Calculated properties

1. tetragonal BaTiO₃, (100) in-plane biaxial strain of +3%, no out-of-plane cell relaxation: DFT (LDA) electron effective mass 0.59 m_0 [observed: unstrained BaTiO3 (P4mm): electron mass 6.5 m_e]
2. Fe5Pt2Ni4Ag [Pmm2]: TPSS (remark: doubtful: it includes the strain energy of another functional's geometry) heat of formation -0.02 eV per atom
3. Si₆CGe₅ [P3m1, #156], (0001)-plane biaxial strain: -1.5%: DFT-PBEsol average DOS within approximately ±0.4 eV of the Fermi level 0.097 states/eV per atom, average in-plane normal stress (+ tensile, − compressive) -3.008 GPa
4. Ti₅VO₁₀ [Amm2, #38], (001)-plane biaxial strain: +3%: DFT-PBEsol cell length a 10.13 Å, lattice parameter b 3.896 Å, unit cell dimension c 9.273 Å, calculated density 4.087 g/cc, ⟨d_NN⟩ 1.939 Å, minimum first-shell coordination distance d_min of V 1.947 Å